Calculated properties

When C1 N1 Zr2 in R-3m is calculated with DFT-LDA (remark: doubtful: it includes the strain energy of another functional's geometry), the formation energy per atom is -1.63 eV atom⁻¹.

When Al at the Hg position (next to 4 S) in ordered Hg0.5Zn0.5S0.5Te0.5 in P3m1 (1 in 8) is calculated with GGA-PBEsol, the lattice parameter a is 4.230 Å, the unit-cell parameter c is 13.66 Å, the doped-site bond distance d_avg, averaged over the 4 nearest neighbours is 2.319 Å and the volume change per atom is -0.753 %.